DFT results

According to PBEsol ΔSCF on r2SCAN+rVV10 geometries, a Cl atom (bonded to Mo; Cl-Mo 2.30 Å; one of 2 alike) of intact adsorbed MoOCl4 on dried amorphous SiO2 substrate with exposed, strained silicon sites and 1.4 × 10¹⁴ free OH groups per cm² (adsorption density 0.69 nm⁻²) (remark: not checked against measurements; one small patch, and a learned potential made the glass; the surface is metastable, as it has a lower form; at best metastable, as a reacted form is lower; less sure, as electrons probably drifted into a level that the hole pulls down) has a Cl 2p3/2 BE shift (reference: Cl attached to Mo in MoOCl4 vapor) of -0.37 eV.
At the RPBE level, O_i in zirconium monosilicide (space group Cmcm, no. 63) (remark: not checked against measurements) shows a formation energy above that of the most favorable O site, at the Zr-rich extreme where the formation energy of a native defect falls to zero of 2.05 eV, a formation energy above that of the most favorable O site, at the Si-rich extreme where the formation energy of a native defect falls to zero of 0.00 eV and a ΔE_f relative to the most stable O site (midpoint chemical potentials) of 0.29 eV.
According to DFT (r2SCAN), a suspended (100)-oriented film, 1.04 nm in thickness, of ruthenium monoaluminide (space group Pm-3m, no. 221) (7 atomic layers, Al-terminated on both sides, ordered H adlayer of 5.6 atoms/nm² on the top surface, T = 300 K, transport along [011]) (remark: not checked against measurements) has a ballistic conductance per unit width for a Fermi level shift of -0.2 eV of 12.4 G₀/nm, a ballistic conductance per unit width for a Fermi level shift of -0.1 eV of 12.0 G₀/nm, a ballistic conductance per unit width for a Fermi level shift of +0.1 eV of 9.31 G₀/nm and a ballistic conductance per unit width for a Fermi level shift of +0.2 eV of 8.31 G₀/nm.
According to r2SCAN + Landauer transport, titanium on the Al sublattice at the Σ5 (210)[001] symmetric tilt grain boundary in L1₂-ordered Al3Sc (boundary loaded with 0.89 solute atoms per nm²) (remark: this method missed its lab check on pure metals' clean boundaries; what a magnetic solute adds depends strongly on the functional; the functionals differ on the solute's moment; may not be converged) has a specific resistance for spin-up electrons of 3.87 fΩ m² and a spin-down areal resistance of 3.76 fΩ m².
According to HISS, C_i in monoclinic hafnium(IV) oxide (spin magnetic moments of 1 and 0 μB in charge states -3 and -4, respectively, metastable in charge state -3) (remark: one charge is never the lowest (negative U); the same atoms are lower as another defect; an unsure charge correction) has a configuration-coordinate difference ΔQ between the q = -3 and q = -4 equilibrium geometries of 4.00 amu^½ Å and a ΔR_max between charge states -3 and -4 of 0.26 Å.
According to LAK on r2SCAN geometries, a Ga atom (neighbours O at 1.87, 1.87 and 1.90 Å; H at 1.77 Å; nearest metal Zn at 2.90 Å; 1.74 Å from the defect) at an O vacancy holding one H (charge 0; as H on metal; the missing O was bonded to 3 In and 1 Ga; nearest metals Ga at 1.7 Å, In at 2.0 Å, In at 2.3 Å, In at 2.5 Å and Ga at 3.4 Å) in InGaZnO4 in the amorphous state (remark: not checked against measurements; a learned potential made the glass; the isotropic part lacks core polarization; this form is never the stable one in HSE06) has a ⁶⁹Ga isotropic hyperfine coupling constant of 608 MHz, a principal value of A(⁶⁹Ga) with the smallest magnitude of 562 MHz, an intermediate-magnitude ⁶⁹Ga A-tensor principal component of 566 MHz and a largest-magnitude principal value of the ⁶⁹Ga hyperfine tensor of 696 MHz.
At the hybrid DFT (HSE06) level, H on S's site in free-standing monolayer GaS (remark: such values missed their lab check) shows a (+/0) CTL above the VBM of 1.64 eV, a (+/0) CTL below the CBM of 1.60 eV, a defect level ε(+1/0) with respect to the vacuum level of -5.13 eV, a (0/-) CTL above the VBM of 1.95 eV, a (0/-) CTL below the CBM of 1.29 eV and a defect level ε(0/-1) with respect to the vacuum level of -4.83 eV.
According to ωB97M-V//r2SCAN+rVV10, Mo(CO)6 adsorbed on a full inhibitor layer of pivalic acid (bound by tBuCOOH + OH* → C5H9O2* + H2O; 3.6 per nm²) on amorphous Al2O3 film surface with an areal OH density of 7.2/nm² (slab cell with a surface area of 1.11 nm²) (remark: not checked against measurements; one patch of a glass that a learned potential made; the slab has a lower form) has a molecular adsorption energy, E(surface + molecule) − E(surface) − E(molecule) of -0.41 eV.